First-principles data

Within r2SCANh, RaSr7Cu16Si8Se32 (I222) is found to have a mean atomic volume of 24 Å³/atom.

Within r2SCAN+U, Ti2VO5 (C2/c) is found to have a mean atomic volume of 11 Å³/atom.

Within r2SCAN, LaMg5Ir2 (Immm) is found to have a formation enthalpy of -0.4 eV per atom.

RaCa2O3 (P-3m1) was studied in r2SCAN, where its G-modulus equals 55 GPa and its Young's modulus E equals 138 GPa.

K2TeO3 (P-3) was studied in r2SCAN, where its bulk modulus B equals 27 GPa.

Within PBEsol, a dilute Zn solute in Hf3ZrN2 (C2/m) is found to have a ΔH_sol(Zn) of 1.84 eV, an enthalpy of solution of Zn at saturation of 2.56 eV and a volume change per Zn solute atom of 12.1 Å³.

Within RPBE, the (100) surface of Zn4BeS5 (I-4m2) is found to have an energy of hydrogen adsorption with the revised Perdew–Burke–Ernzerhof (RPBE) functional of 2.01 eV.

A Cl interstitial in Ag2AlBS4 (I-4) was studied in the study of a defect in DD-RSH-CAM (with r2SCAN's lattice and size correction), where its donor level below the CBM (DD-RSH-CAM) equals 2.16 eV, its defect acceptor level above the VBM (DD-RSH-CAM) equals 1.59 eV and its deepest defect level from the nearest band edge (DD-RSH-CAM) equals 1.59 eV.